Simulation summary

According to r2SCAN with a full core hole, an O atom (neighbours In at 2.07 Å (which has 5 O), In at 2.09 Å (6 O), In at 2.20 Å (6 O); 3.6 Å from the defect) at an O vacancy (charge 0; the missing O was bonded to 2 In, 1 Ga and 1 Zn; nearest metals In at 1.6 Å, In at 2.0 Å, Zn at 2.5 Å, Ga at 2.8 Å and Zn at 3.6 Å) in amorphous oxide with a metal composition of In:Ga:Zn = 5:1:3 (broadened by 1 eV, energy scale aligned to the experimental peak of ZnO) (remark: not checked against measurements; a learned potential made the glass) has a σ_peak (O K-edge absorption, 1st of 3 peaks) of 0.97 Mb, a σ_abs at O K-edge peak 2 of 3 of 0.77 Mb and a maximum cross-section of the 3rd of 3 peaks in the O K-edge absorption spectrum of 0.31 Mb.
At the r2SCAN with half a core hole level, an O atom (neighbours Ga at 1.82 Å (which has 4 O), Zn at 1.93 Å (4 O), In at 2.29 Å (6 O)) in amorphous oxide with a metal composition of In:Ga:Zn = 1:1:2 (defect-free, melt-quenched sample 4, broadened by 1 eV, energy scale aligned to the experimental peak of ZnO) (remark: not checked against measurements; a learned potential made the glass) shows a σ_peak (O K-edge absorption, 1st of 2 peaks) of 1.08 Mb and a σ_abs at O K-edge peak 2 of 2 of 0.45 Mb.
According to LAK with a full core hole on r2SCAN geometries, an O atom (neighbours Ga at 1.84 Å (which has 4 O), In at 2.08 Å (5 O), In at 2.13 Å (5 O); 2.16 Å from the defect) at an O vacancy (charge +2; the missing O was bonded to 4 In; nearest metals In at 2.3 Å, In at 2.3 Å, In at 2.5 Å, In at 3.0 Å and In at 3.2 Å) in amorphous ternary oxide containing indium and gallium in a mole ratio of 3 to 1 (broadened by 1 eV, energy scale aligned to the experimental peak of ZnO) (remark: not checked against measurements; a learned potential made the glass; includes a lasting rearrangement of the glass) has a σ_peak (O K-edge absorption, 1st of 2 peaks) of 1.16 Mb and a σ_abs at O K-edge peak 2 of 2 of 0.34 Mb.
According to LAK with a full core hole on r2SCAN geometries, an O atom (neighbours Ga at 1.84 Å (which has 4 O), Zn at 1.89 Å (4 O), In at 2.20 Å (5 O)) in low-density amorphous structure of InGaZnO4 at 5.24 grams per cubic centimetre (defect-free, melt-quenched sample 4, broadened by 1 eV, energy scale aligned to the experimental peak of ZnO) (remark: not checked against measurements; a learned potential made the glass) has a σ_peak (O K-edge absorption, 1st of 3 peaks) of 0.84 Mb, a σ_abs at O K-edge peak 2 of 3 of 0.94 Mb and a maximum cross-section of the 3rd of 3 peaks in the O K-edge absorption spectrum of 0.52 Mb.
According to r2SCAN with a full core hole, an O atom (neighbours Zn at 1.97 Å (which has 4 O), Zn at 2.00 Å (4 O), Zn at 2.02 Å (5 O), In at 2.11 Å (6 O)) in amorphous ternary oxide containing indium and zinc in a mole ratio of 1 to 3 (defect-free, melt-quenched sample 1, broadened by 1 eV, energy scale aligned to the experimental peak of ZnO) (remark: not checked against measurements; a learned potential made the glass) has a σ_peak (O K-edge absorption, 1st of 4 peaks) of 0.98 Mb, a σ_abs at O K-edge peak 2 of 4 of 0.83 Mb, a maximum cross-section of the 3rd of 4 peaks in the O K-edge absorption spectrum of 0.47 Mb and a σ_abs at the 4th of 4 O K-edge maxima of 0.48 Mb.
At the r2SCAN with a full core hole level, an O atom (neighbours Ga at 1.86 Å (which has 4 O), Zn at 1.94 Å (4 O), In at 2.21 Å (5 O); 2.61 Å from the defect) at an O vacancy (charge +2; the missing O was bonded to 2 In and 2 Zn; nearest metals Zn at 2.4 Å, In at 2.4 Å, In at 2.4 Å, Zn at 2.9 Å and Zn at 3.4 Å) in amorphous oxide with a metal composition of In:Ga:Zn = 1:1:4 (broadened by 1 eV, energy scale aligned to the experimental peak of ZnO) (remark: not checked against measurements; a learned potential made the glass) shows a σ_peak (O K-edge absorption, 1st of 2 peaks) of 1.05 Mb and a σ_abs at O K-edge peak 2 of 2 of 0.38 Mb.
According to LAK with a full core hole on r2SCAN geometries, an O atom (neighbours Ga at 1.86 Å (which has 4 O), Zn at 1.99 Å (4 O), Zn at 2.05 Å (4 O), Zn at 2.14 Å (4 O)) in amorphous oxide with a metal composition of In:Ga:Zn = 5:1:6 (defect-free, melt-quenched sample 3, broadened by 1 eV, energy scale aligned to the experimental peak of ZnO) (remark: not checked against measurements; a learned potential made the glass) has a height of the only peak in the O K-edge absorption cross-section of 1.54 Mb.
According to r2SCAN with half a core hole, an O atom (neighbours Ga at 1.88 Å (which has 5 O), Ga at 1.94 Å (5 O), Zn at 2.13 Å (6 O), In at 2.49 Å (6 O)) in amorphous oxide with a metal composition of In:Ga:Zn = 4:1:1 (defect-free, melt-quenched sample 2, broadened by 1 eV, energy scale aligned to the experimental peak of ZnO) (remark: not checked against measurements; a learned potential made the glass) has a σ_peak (O K-edge absorption, 1st of 3 peaks) of 1.51 Mb, a σ_abs at O K-edge peak 2 of 3 of 0.79 Mb and a maximum cross-section of the 3rd of 3 peaks in the O K-edge absorption spectrum of 0.47 Mb.